First-principles data

Calculations on MgAl2Se2S2 in R-3m with HSE06 hybrid DFT yield a theoretical smallest direct gap of 3.32 eV and a theoretical band gap with SOC of 3.26 eV.